- AgCu5Ba4 in C2/m, no. 12: r2SCAN meta-GGA (remark: the magnetic order is undecided) net magnetic moment μ 0.04 Bohr magnetons per atom
- silver bismuthate (AgBiO3) in Pnn2, no. 34: HSE06 hybrid DFT calculated Eg (direct) 0.61 eV
- InBaI3 in Pnma, no. 62: r2SCAN meta-GGA bulk modulus K 17 GPa
- IrSr2 in I4/mcm, no. 140: DFT (PBEsol) G 22 GPa, modulus of elasticity 57 GPa